AuGa (Pnma) was studied in SevenNet-0 (machine-learned potential) (remark: doubtful: it relaxed to a cell whose proportions differ from the given one's by over 8%; without LO-TO splitting), where its highest Γ-point phonon frequency equals 146 cm^-1.
Within PBEsol, rubidium potassium thallium iodide (Rb2KTlI4) (P2/m) (+1.2% axial strain in the [100] direction) (remark: without LO-TO splitting) is found to have a highest Γ-point phonon frequency of 108 cm^-1.
Within HSE06+D3(BJ), tungsten molybdenum sulfide (WMo3S8) (P-6m2) (+3.38% shear, axes [1-100] and [0001]) (remark: without LO-TO splitting) is found to have a highest Γ-point phonon frequency of 506 cm^-1.
Within HSE06, Cd2Mg4S5Se (R3m) (remark: without LO-TO splitting) is found to have a highest Γ-point phonon frequency of 397 cm^-1.
La2CN2O2 (P-3m1) was studied in PBEsol (remark: without LO-TO splitting), where its highest Γ-point phonon frequency equals 2075 cm^-1.
Within PBEsol, magnesium zinc oxide (Mg6ZnO7) (Immm) (remark: without LO-TO splitting) is found to have a highest Γ-point phonon frequency of 652 cm^-1.
Within r2SCAN+D3(BJ)-ATM, rubidium iridium sulfide (RbIrS2) (R-3m) (remark: without LO-TO splitting) is found to have a highest Γ-point phonon frequency of 350 cm^-1.
Within PBEsol, Ga3Al3B2Sb8 (R3m) (remark: without LO-TO splitting) is found to have a highest Γ-point phonon frequency of 561 cm^-1.
In5Sb3As2 (C2) was studied in PET-OMAD-S (machine-learned potential) (remark: without LO-TO splitting), where its highest Γ-point phonon frequency equals 209 cm^-1.
Within PET-OMat-S (machine-learned potential), Ta2Nb3VN6 (P-6m2) (remark: without LO-TO splitting) is found to have a highest Γ-point phonon frequency of 651 cm^-1.
Within HSE06, scandium tantalum oxide (ScTaO4) (C2/c) (-1.2% biaxial strain parallel to (001)) (remark: without LO-TO splitting) is found to have a highest Γ-point phonon frequency of 844 cm^-1.
Ti4Pt (R-3m) (on the lattice of V4Pt) was studied in PET-OMat-S (machine-learned potential) (remark: without LO-TO splitting), where its highest Γ-point phonon frequency equals 322 cm^-1.